[DFT-r2SCAN] ordered Cd0.2Zn0.8Se in I-4m2, #119: E_f = -0.82 eV/atom
[PET-OMat-S (machine-learned potential)] Fe7Ge in I4/mmm, #139: Voigt–Reuss–Hill shear modulus = 70.44 GPa, isotropic Young's modulus in the Voigt–Reuss–Hill (VRH) scheme = 180.2 GPa, single-crystal elastic constant C11 = 252.8 GPa, single-crystal elastic constant C12 = 41.30 GPa, single-crystal elastic constant C13 = 113.4 GPa, single-crystal elastic constant C33 = 182.3 GPa
[DFT-r2SCAN] Sr2Bi2O7 in C2/m, #12 (remark: doubtful): hole effective mass (harmonic mean over directions) = 2.759 m₀
[LDA+SOC] WMoO6, sheet, +0.8% biaxial strain in its plane (remark: doubtful): valence band maximum below the vacuum level = 8.51 eV
[DFT (LDA)] Mn2CrSe4 in P-42m, #111, at the lattice parameters of Cu2CrSe4 (remark: doubtful): density of states within about 0.2 eV of the Fermi energy = 0.818 states/eV per atom, spin polarization around the Fermi energy = 4.58 %, max. atomic spin moment m_s = 2.239 Bohr magnetons
[DFT (LDA)] Fe6InGaB in P-6, no spin (remark: doubtful: it includes the strain energy of another functional's geometry): energy difference E − E(FM start) = 104.5 meV per Fe atom
[OFR2] Mn4Fe2PbSi in P-4m2, #115 (remark: doubtful: it includes the strain energy of another functional's geometry): E_f = 0.07 eV/atom
[DFT-r2SCAN] Mn5AlSi4 in P4/mmm, #123: E_f = -0.21 eV/atom